First-principles data

Calculations on an In-site vacancy next to F at the O position (V_In–F_O) in bixbyite indium sesquioxide (Ia-3) (charge -2, on the In site with 6 O at 2.18 Å, atom: In with 5 O at 2.10 to 2.24 Å and 1 F at 2.21 Å, 2.2 Å from the defect) with r²SCAN yield a ground-state partial charge on indium from Bader analysis of 1.95 e and a change in In Bader charge relative to the perfect crystal of 0.02 e.

Calculations on an interstitial Ta atom (Ta_i) in beta-silicon nitride (charge +3, spin 1, about S6 symmetry, nucleus: Si with 4 N at 1.71 to 1.80 Å, 3.48 Å from the atom with the most spin, mean of 6 alike) with DD-PBE0 on HSE06 geometries yield a Voronoi spin population of the atom of 0.005 electrons.

With B2GP-PLYP-D3(BJ)//ωB97X-D3(BJ), we obtain for the gas-phase dissociative electron attachment e⁻ + SiCpMe2 → SiCpMe + CH3⁻ (remark: not checked against measurements) a minimum energy thermochemically required for the reaction at 0 K of 2.15 eV.

Calculations on a cubic GaN (110) slab model (rock salt, Fm-3m, 5 cation layers, no substrate) (bare surfaces) with r2SCAN+rVV10 (remark: not checked against measurements) yield an energy of the crystal that it was cut from relative to the bulk wurtzite (P63mc) phase of 867.8 meV per cation.

Calculations on interstitial Cu in zinc-blende GaAs (F-43m) (in its lowest form at each charge) with r²SCAN yield a charge-state +1 relaxation volume, Fermi level pinned to the valence band edge of 9.8 Å^3, a relaxation volume for q = +1, E_F at the CBM of 27.5 Å^3, a slope of defect formation energy vs. (001) biaxial tensile strain, charge state +1, Fermi level at VBM of -51 meV/% and a slope of defect formation energy vs. tensile strain, uniaxial stress along [110], charge +1, Fermi level at the valence band edge of -25 meV/%.

Calculations on an In atom (bonded to 6 O; 3.85 Å from the defect) at interstitial H (charge +1; as a hydroxyl; nearest metals In at 2.5 Å, In at 2.6 Å, In at 2.8 Å, In at 2.9 Å and In at 2.9 Å) in amorphous InGaO_x (In/Ga = 3/1) with r²SCAN (remark: such values missed their lab check, which had only other elements; a learned potential made the glass) yield a ¹¹⁵In NMR quadrupolar coupling parameter C_Q of 161 MHz and an asymmetry parameter η of the electric field gradient tensor of 0.65.

Calculations on a random distribution of silicon vacancies in tetragonal ditantalum silicide (I4/mcm) (6.2 defects per 100 lattice sites, i.e. 19% of the Si sublattice, static lattice, directionally averaged) with r2SCAN + Kubo-Greenwood on PBEsol geometries (remark: not checked against measurements; spin-orbit coupling, which is left out, would probably raise it) yield an electrical resistivity in the T → 0 limit of 104 μΩ·cm and a concentration-normalised residual resistivity of the defects of 17 μΩ cm per % of sites.

Calculations on an O atom (bonded to 2 In and 1 Ga; to 2 In and 2 Ga without the defect; 3.26 Å from the defect) at an O vacancy (charge 0; the missing O was bonded to 1 In, 1 Ga and 1 Zn; nearest metals Zn at 1.5 Å, Ga at 1.7 Å, In at 2.1 Å, Ga at 2.9 Å and Zn at 3.5 Å) in amorphous InGaZnO_x (In/Ga/Zn molar ratio 2/1/1) with r²SCAN (remark: not checked against measurements; a learned potential made the glass; with the core hole its sign may differ) yield an initial-state O 1s binding energy relative to the average for oxygen in the defect-free film of -0.25 eV and a ΔE_B(O 1s, initial state) with respect to the same site in the defect-free cell of -0.14 eV.

With vdW-DF2, we obtain for CH3CH2SH on clean W(110) (associative (non-dissociative) adsorption at 0.88 nm⁻²) (remark: at best metastable, as a reacted form is lower in r2SCAN+rVV10) a minimum S-W distance between adsorbate S and surface W of 2.53 Å.

With rev-vdW-DF2//r2SCAN+rVV10, we obtain for H2O adsorbed on a full inhibitor layer of 3-hexyne (bound by hexyne → C6H9* + ½ H2; 3.3 per nm²) on bare Mo(110) (1.54 nm² cell) (remark: r2SCAN+rVV10 missed its lab check on layers' densities and losses) a molecular ΔE_ads (negative for binding) of -0.40 eV.

With HSE06 ΔSCF on r2SCAN+rVV10 geometries, we obtain for a C atom (bonded to 3 H and C) of intact adsorbed EtOH on bare MgO (100) substrate (surface coverage 0.71 nm⁻²) a C 1s core-electron binding energy (CEBE) from the adsorbate-free substrate's vacuum level on a scale anchored to one measured line of 289.97 eV.

With GGA-PBEsol, we obtain for Cu at the Al position (Cu_Al) in cubic scandium trialuminide (Pm-3m) (remark: not checked against measurements) a formation energy relative to the most stable Cu site in the extreme Al-rich limit, where a native defect has zero formation energy of 0.05 eV, a formation energy relative to the most stable Cu site in the extreme Sc-rich limit, where a native defect has zero formation energy of 0.00 eV and a defect formation energy relative to the lowest-energy Cu site, with chemical potentials halfway between their extremes of 0.00 eV.

With r2SCAN-D4//ωB97X-D3(BJ), we obtain for the gas-phase reaction CoCp(CO) + SiF(OH)(OSiH3)2 → CoH(OSiF(OSiH3)2)Cp(CO) (second reactant: a molecular model of a silanol beside a fluoride; surface modeled: silica) (remark: not checked against measurements) a Δ‡H at 298 K (triplet PES, referenced to separated reactants) of 80.5 kJ/mol.

Calculations on a freestanding 0.76 nm (10-10) film of hexagonal tungsten carbide (P-6m2) (asymmetric slab of 6 atomic layers, C-terminated top surface, T = 300 K, transport along [1-210]) with PBEsol + non-self-consistent spin-orbit coupling on rescaled r2SCAN geometries (remark: not checked against measurements; a lower magnetic state may have been missed; functionals differ widely on its moments) yield a ballistic electrical conductance per unit width with a rigid -0.2 eV shift of the Fermi level of 12.0 G₀/nm, a ballistic electrical conductance per unit width with a rigid -0.1 eV shift of the Fermi level of 12.1 G₀/nm, a ballistic electrical conductance per unit width with a rigid +0.1 eV shift of the Fermi level of 9.24 G₀/nm and a ballistic electrical conductance per unit width with a rigid +0.2 eV shift of the Fermi level of 7.83 G₀/nm.

Calculations on the gas-phase reaction Mg(nPr)Cl → MgCl + nPr with r2SCAN-D4//PBE0-D3(BJ) (remark: not checked against measurements) yield a bond dissociation enthalpy (BDE) at 298 K of 214.5 kJ/mol.

With HISS, we obtain for one added water molecule (whole or as two hydroxyls) in amorphous InGaZnO4 (cooled at 3 K/ps) (at a site beside a void where it rests at charge 0 as two hydroxyls, with O bonded to In at 2.18 Å, In at 2.31 Å, Zn at 2.38 Å, and O bonded to Zn at 2.05 Å, In at 2.12 Å, In at 2.38 Å) (remark: a learned potential made the glass; not checked against measurements, and a related check on crystals missed; one site in one model) an energy difference ΔE (two hydroxyls minus intact molecule) of -0.29 eV.

With r2SCAN-D4//ωB97X-D3(BJ), we obtain for the gas-phase dissociation Si(vinyl)F2 → Si(vinyl)F + F (remark: not checked against measurements) a BDE at 0 K of 5.32 eV.

Calculations on Br-atom loss on electron ionization of gaseous SiFBr (products: SiF⁺ + Br + 2 e⁻) with r2SCAN-D4//ωB97X-D3(BJ) (remark: not checked against measurements) yield a minimum energy thermochemically required for the reaction at 0 K of 11.54 eV.

With PBE0-D3(BJ)//ωB97X-D3(BJ), we obtain for gaseous AsO2I (name: iododioxoarsenic) (remark: not checked against measurements) an IP_vert of 10.81 eV, an AIE of 10.71 eV and an electron affinity (adiabatic) of 3.10 eV.

Calculations on Sb at the Ga position (Sb_Ga) in gallium(III) phosphide with G0W0 from r2SCAN + r2SCAN relaxation energies (remark: not converged with the cell's size; not checked against measurements) yield a trap level E_t − E_v (1+/2+) of 1.04 eV, a trap level E_t − E_v (0/1+) of 1.43 eV and a trap level E_t − E_v (1-/0) of 2.27 eV.

Calculations on the reaction Cu(hfac)* + O* → Cu(CF3C(O)CC(CF3)O)* + OH* on Cu(111) (hfac: hexafluoroacetylacetonate) with r2SCAN+rVV10//rev-vdW-DF2 (remark: the same calculation in rev-vdW-DF2 missed its lab check) yield an activation energy relative to the separately adsorbed reactants of 1.59 eV.

Calculations on Si2Cl6 adsorbed on amorphous HfO2 with 6.7 OH per nm² (coverage 0.84 per nm², reacted: split into Si2Cl5 (on O) and Cl (unbound), 1 Si-Cl bond opened) with r2SCAN+rVV10 (remark: not checked against measurements; one small patch, and a learned potential made the glass; other products may be lower) yield a reactive adsorption energy E_ads vs. gas-phase adsorbate (more negative = stronger binding) of -2.25 eV.

Calculations on the formation of the CoHCl⁺/H⁻ ion pair (cation rearranged) in electron collisions with free CoH2Cl molecules with CCSD(T)//ωB97X-D3(BJ) (remark: not checked against measurements; some of this molecule's thresholds have a large triples correction; a ground state's spin is unsure; a species has a lower, rearranged form) yield a minimum energy thermochemically required for the reaction at 0 K of 9.01 eV.

Calculations on tetragonal (P42/nmc) ZrO2 with In on 3.12% of the cation sites and Ta on 3.12% of the cation sites (stress-free, one quasi-random Zr30InTaO64 cell) with r2SCAN+rVV10 (remark: this method missed its lab check; functionals disagree widely) yield a ⟨ε^S⟩, static relative permittivity of 67.5, a smallest principal component of the clamped static dielectric tensor of 18.7, an intermediate principal value of the clamped static dielectric tensor of 81.5 and a largest principal static relative permittivity ε^S of 102.3.